First-principles data

At the PBEsol level, hexagonal NbNaO$_2$ (P6$_3$/mmc) shows a D$_{calc}$ of 5.68 g cm⁻³.

At the r2SCAN level, orthorhombic BeMn$_4$MgAs$_4$ (P222) shows a D$_{calc}$ of 4.53 g cm⁻³, a decomposition energy (negative if stable) of 76 meV atom⁻¹ and an atomization energy per atom of 3.39 eV/atom.

At the PBE level, monoclinic NbOCl$_2$ (C2) shows a D$_{calc}$ of 3.07 g cm⁻³, a decomposition energy (negative if stable) of -43 meV atom⁻¹ and an atomization energy per atom of 5.10 eV/atom.

According to r2SCAN, KMgZr2F11 (Cm) has a D$_{calc}$ of 3.51 g cm⁻³, a decomposition energy (negative if stable) of 30 meV atom⁻¹ and an atomization energy per atom of 5.45 eV/atom.

According to r2SCAN, AuVS2 (R3m) has a D$_{calc}$ of 7.07 g cm⁻³, a decomposition energy (negative if stable) of 22 meV atom⁻¹, an atomization energy per atom of 4.31 eV/atom and a density of states at the Fermi level of 0.19 per eV per atom.

According to PBE, orthorhombic PtIrTm (Imma) has a D$_{calc}$ of 16.96 g cm⁻³ and a density of states at the Fermi level of 0.76 per eV per atom.

At the r2SCAN level, orthorhombic CoYB$_2$ (Pnma) (no spin) shows a D$_{calc}$ of 6.18 g cm⁻³, an atomization energy per atom of 5.79 eV/atom and a density of states at the Fermi level of 0.224 per eV per atom.

At the r2SCAN level, triclinic Na$_2$Si$_3$TeO$_{10}$ (P$\bar{1}$) shows a D$_{calc}$ of 4.11 g cm⁻³, a decomposition energy (negative if stable) of 32 meV atom⁻¹ and an atomization energy per atom of 5.28 eV/atom.

According to r2SCAN, tetragonal VAuCu$_2$S$_4$ (P$\bar{4}$2m) has a D$_{calc}$ of 4.96 g cm⁻³, a decomposition energy (negative if stable) of 45 meV atom⁻¹ and an atomization energy per atom of 4.05 eV/atom.

At the r²SCAN+U level, cubic MoCrF$_6$ (Fm$\bar{3}$m) shows a D$_{calc}$ of 3.51 g cm⁻³ and a decomposition energy (negative if stable) of 34 meV atom⁻¹.

At the r2SCAN level, orthorhombic Mn$_2$Ca$_3$N$_2$F$_4$ (Pmmn) shows a D$_{calc}$ of 3.72 g cm⁻³, a decomposition energy (negative if stable) of 28 meV atom⁻¹ and an atomization energy per atom of 5.00 eV/atom.

According to r2SCAN, tetragonal TlBe$_2$Pd$_5$ (P4/mmm) has a D$_{calc}$ of 11.29 g cm⁻³, a decomposition energy (negative if stable) of -11 meV atom⁻¹, an atomization energy per atom of 4.22 eV/atom and a density of states at the Fermi level of 0.32 per eV per atom.

At the r²SCAN+rVV10 level, rhombohedral VCaP$_2$Se$_6$ (R3) shows a D$_{calc}$ of 4.23 g cm⁻³, a decomposition energy (negative if stable) of 39 meV atom⁻¹ and an atomization energy per atom of 3.84 eV/atom.

At the PBE level, orthorhombic Ru$_5$BaP$_3$ (Cmcm) shows a D$_{calc}$ of 8.25 g cm⁻³, a decomposition energy (negative if stable) of 202 meV atom⁻¹, an atomization energy per atom of 5.59 eV/atom and a density of states at the Fermi level of 0.78 per eV per atom.

In experiments on Ag2Se (P212121), the density is 8 g/cm³ and the cohesive energy is 2.91 eV per atom (heats of formation). At the PBE level, cubic Ag$_2$Se (Pn$\bar{3}$m) shows a D$_{calc}$ of 5.25 g cm⁻³, a decomposition energy (negative if stable) of 79 meV atom⁻¹ and an atomization energy per atom of 2.57 eV/atom.

According to r2SCAN, tetragonal Co$_2$CaB$_2$ (I4/mmm) has a D$_{calc}$ of 4.82 g cm⁻³, an atomization energy per atom of 5.13 eV/atom and a density of states at the Fermi level of 0.158 per eV per atom.

According to r²SCAN+rVV10, orthorhombic TaAg$_2$CsS$_4$ (Ama2) has a D$_{calc}$ of 4.85 g cm⁻³, a decomposition energy (negative if stable) of -1 meV atom⁻¹ and an atomization energy per atom of 4.38 eV/atom.

As measured, Na3AlF6 (cryolite, P21/c) has a density of 2.98 g/cm³. At the r2SCAN level, Na3AlF6 (R3) shows a D$_{calc}$ of 2.93 g cm⁻³, a decomposition energy (negative if stable) of 14 meV atom⁻¹ and an atomization energy per atom of 4.60 eV/atom.

According to r2SCAN, cubic HgBiF$_6$ (Fm$\bar{3}$m) has a D$_{calc}$ of 5.16 g cm⁻³, an atomization energy per atom of 2.95 eV/atom and a density of states at the Fermi level of 0.15 per eV per atom.

Measurements on TbB4 (tetragonal, P4/mbm) find a density of 6.58 g/cm³ (theoretical density). At the PBE level, tetragonal TbB$_4$ (P4/mbm) (no spin) shows a D$_{calc}$ of 6.57 g cm⁻³ and a density of states at the Fermi level of 0.10 per eV per atom.

According to r2SCAN, sulvanite Cu3NbSe4 (P-43m) has a D$_{calc}$ of 5.48 g cm⁻³, a decomposition energy (negative if stable) of -94 meV atom⁻¹ and an atomization energy per atom of 4.14 eV/atom.

At the r2SCAN level, monoclinic FeCr$_3$O$_8$H$_4$ (Cm) shows a D$_{calc}$ of 4.49 g cm⁻³, a decomposition energy (negative if stable) of 1 meV atom⁻¹ and an atomization energy per atom of 4.76 eV/atom.

According to r²SCAN+U, RbNiO2 (Ima2) has a D$_{calc}$ of 4.51 g cm⁻³ and a decomposition energy (negative if stable) of 58 meV atom⁻¹.

According to r2SCAN, Li4TlY3O8 (P-4m2) has a D$_{calc}$ of 5.25 g cm⁻³, a decomposition energy (negative if stable) of 41 meV atom⁻¹ and an atomization energy per atom of 5.38 eV/atom.